DFT results

Formula, Symmetry, Functional, Result
Hf2NbGe2, #127, r²SCAN, imaginary dielectric function ε2 (interband only) at 3 eV 15; imaginary dielectric function ε2 (interband only) at 5 eV 12
Sr3Pt8Sn, #160, r²SCAN, imaginary dielectric function ε2 (interband only) at 3 eV 13; imaginary dielectric function ε2 (interband only) at 5 eV 6.6
Ti2NbP, #62, r²SCAN, imaginary dielectric function ε2 (interband only) at 0.5 eV 74; imaginary dielectric function ε2 (interband only) at 0.75 eV 58; imaginary dielectric function ε2 (interband only) at 1 eV 40; imaginary dielectric function ε2 (interband only) at 1.25 eV 32; imaginary dielectric function ε2 (interband only) at 1.5 eV 30; imaginary dielectric function ε2 (interband only) at 2 eV 25
CaCuZn3, #63, r²SCAN, imaginary dielectric function ε2 (interband only) at 3 eV 9.1; imaginary dielectric function ε2 (interband only) at 5 eV 4.2
SrZn4Ga3, #123, r²SCAN, imaginary dielectric function ε2 (interband only) at 0.5 eV 67; imaginary dielectric function ε2 (interband only) at 0.75 eV 46; imaginary dielectric function ε2 (interband only) at 1 eV 30; imaginary dielectric function ε2 (interband only) at 1.25 eV 21; imaginary dielectric function ε2 (interband only) at 1.5 eV 16; imaginary dielectric function ε2 (interband only) at 2 eV 15
Mn3NiN antiperovskite, -, r²SCAN, imaginary dielectric function ε2 (interband only) at 0.5 eV 39; imaginary dielectric function ε2 (interband only) at 0.75 eV 30; imaginary dielectric function ε2 (interband only) at 1 eV 26; imaginary dielectric function ε2 (interband only) at 1.25 eV 26; imaginary dielectric function ε2 (interband only) at 1.5 eV 22; imaginary dielectric function ε2 (interband only) at 2 eV 19
SrPt4Sn12, #204, r²SCAN, imaginary dielectric function ε2 (interband only) at 0.5 eV 154; imaginary dielectric function ε2 (interband only) at 0.75 eV 84; imaginary dielectric function ε2 (interband only) at 1 eV 51; imaginary dielectric function ε2 (interband only) at 1.25 eV 28; imaginary dielectric function ε2 (interband only) at 1.5 eV 17; imaginary dielectric function ε2 (interband only) at 2 eV 18
ScRh8, #139, r²SCAN, imaginary dielectric function ε2 (interband only) at 0.5 eV 215; imaginary dielectric function ε2 (interband only) at 0.75 eV 115; imaginary dielectric function ε2 (interband only) at 1 eV 74; imaginary dielectric function ε2 (interband only) at 1.25 eV 57; imaginary dielectric function ε2 (interband only) at 1.5 eV 45; imaginary dielectric function ε2 (interband only) at 2 eV 26
Hf2Zn3, #63, r²SCAN, imaginary dielectric function ε2 (interband only) at 3 eV 10; imaginary dielectric function ε2 (interband only) at 5 eV 11
Ti4CuSi4, C2/m, r²SCAN, imaginary dielectric function ε2 (interband only) at 3 eV 12; imaginary dielectric function ε2 (interband only) at 5 eV 12
Sr9Sb3N2, #164, r2SCAN+rVV10, imaginary dielectric function ε2 (interband only) at 0.5 eV 14; imaginary dielectric function ε2 (interband only) at 0.75 eV 5.8; imaginary dielectric function ε2 (interband only) at 1 eV 5.3; imaginary dielectric function ε2 (interband only) at 1.25 eV 7.2; imaginary dielectric function ε2 (interband only) at 1.5 eV 6.7; imaginary dielectric function ε2 (interband only) at 2 eV 1.4
FeCo4Zn2, #65, r²SCAN, imaginary dielectric function ε2 (interband only) at 0.5 eV 95; imaginary dielectric function ε2 (interband only) at 0.75 eV 42; imaginary dielectric function ε2 (interband only) at 1 eV 33; imaginary dielectric function ε2 (interband only) at 1.25 eV 21; imaginary dielectric function ε2 (interband only) at 1.5 eV 20; imaginary dielectric function ε2 (interband only) at 2 eV 17
RhPd2AuIn4, #166, r²SCAN, imaginary dielectric function ε2 (interband only) at 3 eV 10; imaginary dielectric function ε2 (interband only) at 5 eV 8.0
Sc4MgCu2Au, #166, r²SCAN, imaginary dielectric function ε2 (interband only) at 3 eV 9.1; imaginary dielectric function ε2 (interband only) at 5 eV 7.8
Mg3PtN, #221, r²SCAN, imaginary dielectric function ε2 (interband only) at 0.5 eV 2.3; imaginary dielectric function ε2 (interband only) at 0.75 eV 3.2; imaginary dielectric function ε2 (interband only) at 1 eV 8.3; imaginary dielectric function ε2 (interband only) at 1.25 eV 10; imaginary dielectric function ε2 (interband only) at 1.5 eV 7.6; imaginary dielectric function ε2 (interband only) at 2 eV 8.1
Ba2PdIn7, #115, r²SCAN, imaginary dielectric function ε2 (interband only) at 3 eV 11; imaginary dielectric function ε2 (interband only) at 5 eV 4.6